First-principles data

## CaTa2O6 (C2/m)
GGA-PBEsol results
remark: doubtful
hole effective mass (harmonic mean over directions): 1.339 m_0

## BaSrCo4P8 (P4/mmm), +2% biaxial strain in the (001) plane
r²SCAN results
remark: doubtful
energy relative to the unstrained structure: 8.594 meV/atom